crystal; symmetry; functional; plasma frequency [eV]; root-mean-square Fermi velocity [×10⁵ m/s]; resistivity–mean free path product (ρλ) [×10⁻¹⁶ Ω m²]; min. plasma freq. [eV]; largest intraband plasma frequency [eV]; product of bulk resistivity and mean free path (ρ0λ) along the optimal axis [×10⁻¹⁶ Ω m²]
Ag-Ga compound Ag₃Ga₁₁; Cm; r2SCAN meta-GGA; 3.37; 5.87; 27.5; 2.89; 3.97; 21.0
Ca-Mg-Pd compound CaMg₁₁Pd; C2/m; r2SCAN meta-GGA; 5.07; 6.45; 13.5; 4.94; 5.22; 12.8
scandium sulfide (Sc₃S₄); C2/m; r2SCAN meta-GGA; 3.16; 4.98; 25.6; 2.73; 3.63; 18.6
Ti-Au-Al compound Ti₂Au₆Al; P4₂/mnm; r2SCAN meta-GGA; 3.13; 3.46; 18.7; 2.86; 3.26; 17.4
Sr2Pd4Zn3Al; P-4m2; r2SCAN meta-GGA; 4.44; 5.96; 16.6; 3.70; 4.77; 14.5
ZrTiNb; C2/m; r2SCAN meta-GGA; 3.43; 2.77; 12.6; 2.73; 4.16; 8.86
lanthanum iridium selenide (La₆Ir₃Se); P2₁/m; r2SCAN meta-GGA; 1.72; 2.37; 42.2; 1.45; 2.01; 33.2
Ca-La-Bi compound CaLa₄Bi₅; Immm; r2SCAN+rVV10; 2.20; 3.81; 42.5; 1.87; 2.36; 37.1